Calculated properties

Formula  Symmetry  Case  Functional  Result
β-MnO2  P42/mnm, #136  neutral native O interstitial, 24 atoms/cell  MS-PBEl  density of electronic states g(E) within roughly 0.4 eV on either side of the Fermi level 0.081 states/eV per atom; total spin magnetic moment of the cell 0.000 μ_B; max. atomic spin moment m_s 2.607 μ_B
hexagonal InZn15  P-6m2, #187  -  PBEsol  density of electronic states g(E) within roughly 0.4 eV on either side of the Fermi level 0.218 states/eV per atom
Cu2Sn  P4/nmm  Ga substituting for Sn, 1 in 8  LDA  density of electronic states g(E) within roughly 0.4 eV on either side of the Fermi level 0.318 states/eV per atom
HfZr3Ir4Sn4  Pm  -  MS-PBEl  density of electronic states g(E) within roughly 0.4 eV on either side of the Fermi level 0.482 states/eV per atom